DFT results

PBEsol run on TlNa4I5 (Immm, no. 71) finished: transverse sound velocity vt of the polycrystalline aggregate = 1.362 km/s, ΘD (elastic) = 138.7 K
r²SCAN run on MoNb2TaGe8 (Pm, no. 6), Al_Ge (site 1 of 8), 1 in 16 finished: substitution energy = 0.59 eV
HSEsol run on AlGeP (P3m1, no. 156), (11-20) surface plane, 7.8 Å film finished: theoretical bandgap energy = 1.02 eV
r2SCAN+D4 run on Ga3PAsSb (P1, no. 1), V_P[0] (site 1 of 2), 24-atom cell finished: theoretical E_gap (HOMO-LUMO) = 0.000 eV
rMS-RPBEl run on Ta2WTi2C5 (R-3m, no. 166), V_Ta[0], 40-atom cell, from the pure elements (remark: doubtful: it includes the strain energy of another functional's geometry) finished: ΔEf = 4.97 eV
HSE06 run on Rb2Ti6O13 (rubidium hexatitanate) (C2/m, no. 12), O_i[0], 42-atom cell, from the pure elements finished: ΔEf = 1.18 eV
r²SCAN run on Au3Pt (R-3m, no. 166), (11-20) surface plane, 4.3 Å film finished: surface energy = 1.43 J/m²
PBEsol run on Ta6NbWC8 (Immm), neutral Ta vacancy (site 1 of 3), 32-atom cell, from the pure elements (remark: doubtful) finished: ΔEf = 4.21 eV
PBEsol run on Nb2Ru2C3 (P-1, no. 2) finished: theoretical bandgap energy = 0.00 eV
r²SCAN run on Ti4WGe3 (I4/mcm), (101) surface, 4.5 Å film finished: vacuum work function = 4.12 eV
HISS run on Pd2Pt3Ba8 (C2/m, no. 12) finished: electronic density of states near the Fermi level (within about 0.4 eV) = 0.442 states/eV per atom
PBEsol+D3(BJ) run on Sr2GeAs2 (P21/c) finished: formation energy from the elements = -0.92 eV atom⁻¹